Simulation summary

SiH4 on H-covered Ru(0001) (θ_H = 1 ML, fcc hollows), non-dissociative adsorption, θ = 0.99 nm⁻²
functional: RPA@PBEsol//r2SCAN+rVV10
remark: not checked against measurements
ΔE_ads (negative means binding): -0.16 eV

pair of neutral Si and I atoms in vacuum, lowest-lying state found, central collision (b = 0), energy in the centre-of-mass frame
functional: scalar-relativistic ωB97M-V
remark: not checked against measurements
internuclear separation at closest approach for E = 1000 eV: 0.562 Å
internuclear separation at closest approach for E = 3000 eV: 0.3767 Å

HfO2 (polar orthorhombic, No. 29) doped with Ca and Mo on 6.25% and 6.25% of the cation sites respectively, stress-free, single Hf28Ca2Mo2O64 special quasirandom structure, lowest-barrier path found without constraints for polarization reversal in 32 formula units
functional: r2SCAN
remark: not checked against measurements; the saddle is unconfirmed
energy barrier to polarisation reversal, ΔE_b: 22.7 meV per formula unit

Mo(110) with its terrace covered by 3.6 I per nm², etch step *MoI3 + *I → MoI4(g) (the Mo is an adatom, and takes I from the terrace), A = 1.12 nm² per surface cell
functional: transition-state theory on rev-vdW-DF2//r2SCAN+rVV10
remark: not checked against measurements; the products lie above the transition state
lg(k/s⁻¹) for passage over the barrier at 25 °C: 9.5
lg(k/s⁻¹) for passage over the barrier at 250 °C: 10.8
lg(k/s⁻¹) for passage over the barrier at 600 °C: 11.4